## La<sub>3</sub>Pt<sub>4</sub>Ge<sub>2</sub> (space group C2/m), (110) face, 8.0 Å thick film
DFT-HSE06 results
remark: doubtful: it includes the strain energy of another functional's geometry
surface energy σ: 1.22 J/m^2

## KIrSe<sub>2</sub> (space group R-3m), (11-20) face, 7.7 Å thick film
DFT-r2SCAN results
surface energy σ: 0.79 J/m^2